Calculated properties

Crystal; Space group; Functional; Result
RbInUCl6; P-31c, no. 163; r²SCAN+U; "average Rb Bader charge 0.90 e; average In Bader charge 0.83 e; average U Bader charge 2.44 e; average Cl Bader charge -0.69 e"
YInBi2; P4/mmm, no. 123; r²SCAN+rVV10; "average Y Bader charge 1.59 e; average In Bader charge -0.06 e; average Bi Bader charge -0.76 e"
Y4Ir3Au; P4/mmm, no. 123; r2SCAN meta-GGA; "average Y Bader charge 1.70 e; average Ir Bader charge -1.81 e; average Au Bader charge -1.40 e"
Sr2Ni8P; Amm2, no. 38; r2SCAN meta-GGA; "average Sr Bader charge 1.30 e; average Ni Bader charge -0.23 e; average P Bader charge -0.74 e"
Sc3CrAl3Ge2; P-62m, no. 189; r2SCAN meta-GGA; "average Sc Bader charge 1.48 e; average Cr Bader charge -1.36 e; average Al Bader charge 0.57 e; average Ge Bader charge -2.40 e"
Y2Ni2Si2C; C2/m, no. 12; r2SCAN meta-GGA; "average Y Bader charge 1.71 e; average Ni Bader charge -0.40 e; average Si Bader charge -0.59 e; average C Bader charge -1.44 e"
Na2LiInBr4; Cmcm, no. 63; r²SCAN+rVV10; "average Na Bader charge 0.87 e; average Li Bader charge 0.89 e; average In Bader charge 0.75 e; average Br Bader charge -0.85 e"
ThMgPd2Ge2; P-3m1; r2SCAN meta-GGA; "average Th Bader charge 1.82 e; average Mg Bader charge 1.62 e; average Pd Bader charge -1.06 e; average Ge Bader charge -0.66 e"
Na2NiPdF8; Cmmm, no. 65; r²SCAN+U; "average Na Bader charge 0.91 e; average Ni Bader charge 1.50 e; average Pd Bader charge 1.91 e; average F Bader charge -0.65 e"
CuMgVO4; Cmcm; r2SCAN meta-GGA; "average Cu Bader charge 0.83 e; average Mg Bader charge 1.77 e; average V Bader charge 2.21 e; average O Bader charge -1.20 e"
Cu8Au4In; Pmm2, no. 25; r2SCAN meta-GGA; "average Cu Bader charge 0.19 e; average Au Bader charge -0.49 e; average In Bader charge 0.44 e"
SrSb; P6_3/mmc, no. 194; r²SCAN+rVV10; "average Sr Bader charge 1.40 e; average Sb Bader charge -1.40 e"
NiPt2Au; R-3m, no. 166; r2SCAN meta-GGA; "average Ni Bader charge 0.51 e; average Pt Bader charge -0.25 e; average Au Bader charge -0.01 e"
MnSc2NpO8; Cmmm, no. 65; r²SCAN+U; "average Mn Bader charge 2.05 e; average Sc Bader charge 2.12 e; average Np Bader charge 2.86 e; average O Bader charge -1.15 e"
Cs4KZn3F12; Im-3m; r2SCAN meta-GGA; "average Cs Bader charge 0.92 e; average K Bader charge 0.89 e; average Zn Bader charge 1.58 e; average F Bader charge -0.77 e"
CsMnPO4; Pna2_1, no. 33; r²SCAN+U; "average Cs Bader charge 0.90 e; average Mn Bader charge 1.55 e; average P Bader charge 3.88 e; average O Bader charge -1.58 e"
KLuGeS3; P2_1/m, no. 11; r²SCAN+rVV10; "average K Bader charge 0.83 e; average Lu Bader charge 1.97 e; average Ge Bader charge 0.74 e; average S Bader charge -1.18 e"
PbUF6; Cmme, no. 67; r²SCAN+U; "average Pb Bader charge 1.67 e; average U Bader charge 2.91 e; average F Bader charge -0.76 e"
BaAlSi; P63/mmc; r2SCAN meta-GGA; "average Ba Bader charge 1.16 e; average Al Bader charge 1.14 e; average Si Bader charge -2.30 e"
La2GaAl2Si; P-6m2; r2SCAN meta-GGA; "average La Bader charge 1.39 e; average Ga Bader charge -2.09 e; average Al Bader charge 0.83 e; average Si Bader charge -2.35 e"
CdI2-type GeI2; P-3m1, no. 164; r²SCAN+rVV10; "average Ge Bader charge 0.75 e; average I Bader charge -0.37 e"
Tl5U2Br12; C2/m, no. 12; r²SCAN+U; "average Tl Bader charge 0.70 e; average U Bader charge 2.15 e; average Br Bader charge -0.65 e"
Cs2GaTiI6; Immm; r²SCAN+U+rVV10; "average Cs Bader charge 0.85 e; average Ga Bader charge 0.61 e; average Ti Bader charge 1.62 e; average I Bader charge -0.66 e"
Y6Pt2AsSe3; C2/m; r2SCAN meta-GGA; "average Y Bader charge 1.80 e; average Pt Bader charge -2.23 e; average As Bader charge -1.88 e; average Se Bader charge -1.49 e"
Y6CoI10; P-1, no. 2; r²SCAN+rVV10; "average Y Bader charge 1.68 e; average Co Bader charge -2.89 e; average I Bader charge -0.72 e"
CsGaTe2; C2/c, no. 15; r²SCAN+rVV10; "average Cs Bader charge 0.78 e; average Ga Bader charge 0.71 e; average Te Bader charge -0.75 e"
Ti4Al2CO; P-3m1, no. 164; r2SCAN meta-GGA; "average Ti Bader charge 1.29 e; average Al Bader charge -0.81 e; average C Bader charge -2.04 e; average O Bader charge -1.50 e"
Sc4GeC2Sb; P-6m2, no. 187; r2SCAN meta-GGA; "average Sc Bader charge 1.66 e; average Ge Bader charge -1.23 e; average C Bader charge -2.22 e; average Sb Bader charge -0.98 e"
NdCoAsO; P4/nmm; r2SCAN meta-GGA; "average Nd Bader charge 2.05 e; average Co Bader charge 0.06 e; average As Bader charge -0.73 e; average O Bader charge -1.38 e"
Pt5Al; Cmmm, no. 65; r2SCAN meta-GGA; "average Pt Bader charge -0.45 e; average Al Bader charge 2.24 e"
Co3Sn2Se2; R-3m, no. 166; r2SCAN meta-GGA; "average Co Bader charge 0.02 e; average Sn Bader charge 0.58 e; average Se Bader charge -0.62 e"
K2CeTa5O15; P4/mbm, no. 127; r²SCAN+U; "average K Bader charge 0.88 e; average Ce Bader charge 2.19 e; average Ta Bader charge 3.07 e; average O Bader charge -1.29 e"